Simulation summary

Compound  Case  Theory  Remark  Gibbs energy ΔG of the post-reactive complex relative to the reactants at infinite separation (25 °C) [kJ mol⁻¹]
the aqueous cleavage of the Si-O bond of Si(OH)3-OSi(OH)3 (a cluster model of SiO2) by H3PO4  2 further explicit waters, etchant at 1 mol/L, associative path  r²SCAN-D4/SMD//B3LYP-D4  this method missed its lab check  7.0
B–O bond scission by HF(aq) in the B(OH)2-OSi(OH)3 cluster model of borosilicate glass  extra explicit waters: 4, etchant: 1 M, mechanism: associative  r²SCAN-D4/SMD//B3LYP-D4  this method missed its lab check  11.6
attack of the HO2⁻ anion on the Si-N bond of the silicon nitride model cluster Si(NHSiH3)2(NH2)-NHSiH3 in aqueous solution, cleaving it with the O-O bond of the anion preserved  extra explicit waters: 3, etchant: 1 M, mechanism: associative  ωB97M-V/C-PCM//B3LYP-D4  this method missed its lab check  -20.4
Si-O bond breaking by H2F3⁻ in the water-solvated Si(CH3)(OH)2-OSiH3 cluster model of a low-permittivity organosilicate  extra explicit waters: 3, etchant: 1 M, mechanism: associative  r²SCAN-D4/SMD//B3LYP-D4  this method missed its lab check  -2.1
the aqueous cleavage of the Zr-O bond of Zr(OH)2F-OZr(OH)3 (a cluster model of ZrO2) by HF with H3O⁺  3 further explicit waters, etchant at 1 mol/L, its parts already together, a path on which the metal first binds the new group  ωB97M-V/C-PCM//B3LYP-D4  this method missed its lab check; includes the metal's uptake of water; the metal may hold too few waters; forms with a further bridge, which can be much lower, were left out  -221.5
breaking of the Si–C bond in Si(CH2SiH3)F2-CH2SiH3 (model cluster for SiC or SiCO) by aqueous HF  extra explicit waters: 3, etchant: 1 M, mechanism: associative  r²SCAN-D4/SMD//B3LYP-D4  this method missed its lab check  -58.2
cleavage of the Si–O bond in the Hf silicate model cluster SiF3-OHf(OH)3 by aqueous H3PO4  extra explicit waters: 3, etchant: 1 M, mechanism: associative  ωB97M-V/SMD//B3LYP-D4  this method missed its lab check; includes the metal's uptake of water; the metal may hold too few waters; forms with a further bridge, which can be much lower, were left out  -40.7
Si-Si cleavage by F⁻(aq) in SiGe modeled as the Si(OH)3-Si(SiH3)2GeH3 cluster  extra explicit waters: 3, etchant: 1 M, mechanism: associative  r²SCAN-D4/SMD//B3LYP-D4  this method missed its lab check  -70.1
aqueous cleavage of the Si-B bond of SiF3-BH3⁻ (a cluster model of boron-doped silicon) by F⁻  extra explicit waters: 3, etchant: 1 M, mechanism: associative  ωB97M-V/C-PCM//B3LYP-D4  this method missed its lab check; continuum solvation is poor at so high a charge  -67.2
the aqueous cleavage of the Ti-N bond of TiF3-NH2 (a cluster model of the oxidised surface of a nitride of Ti) by H3PO4  3 further explicit waters, etchant at 1 mol/L, a path on which the metal first binds the new group  ωB97M-V/C-PCM//B3LYP-D4  this method missed its lab check; includes the metal's uptake of water; the metal may hold too few waters  -147.9
the aqueous cleavage of the Si-O bond of SiF3-OSi(OH)F2 (a cluster model of SiO2) by water (helped by H3PO4)  3 further explicit waters, etchant at 1 mol/L, associative path  PBE0-D3(BJ)/SMD//B3LYP-D4  this method missed its lab check  15.5
the aqueous cleavage of the Ta-N bond of TaO(OH)2-NHTaO(OH)2 (a cluster model of the oxidised surface of a nitride of Ta) by H2O2 (keeping its O-O bond)  3 further explicit waters, etchant at 1 mol/L, a path on which the metal first binds the new group  PBE0-D3(BJ)/SMD//B3LYP-D4  this method missed its lab check; includes the metal's uptake of water; the metal may hold too few waters; forms with a further bridge, which can be much lower, were left out  -172.0
neutral Si–O bond hydrolysis in Si(OH)2F–OSiH3 (SiO2 cluster model) in water  model with 2 extra explicit waters, reacting associatively in pure water  r²SCAN-D4/SMD//B3LYP-D4  this method missed its lab check  16.1
the aqueous cleavage of the Si-O bond of SiF3-OSi(OH)3 (a cluster model of SiO2) by acid hydrolysis with H3O⁺  1 further explicit water, etchant at 1 mol/L, associative path  DLPNO-CCSD(T)/CBS//B3LYP-D4 plus ωB97M-V/SMD solvation  this method missed its lab check; with so few waters the separated reactants lie too high, so the etchant seems too reactive  54.4
HF2⁻-induced splitting of Al(OH)F(H2O)-OAl(OH)2(H2O) (Al2O3 model cluster) at its Al–O bond under aqueous conditions  with 3 extra explicit water molecules and 1 M etchant, route where the new group first attaches to the metal  PBE0-D3(BJ)/SMD//B3LYP-D4  this method missed its lab check; includes the metal's uptake of water; the metal may hold too few waters; forms with a further bridge, which can be much lower, were left out  -66.0
two-HF pathway for Si–N cleavage of the silicon nitride model cluster Si(NHSiH3)(NH2)2-NHSiH3 in water  3 extra explicit H2O, [preassociated etchant] = 1 M, associative mechanism  r²SCAN-D4/SMD//B3LYP-D4  this method missed its lab check  -129.5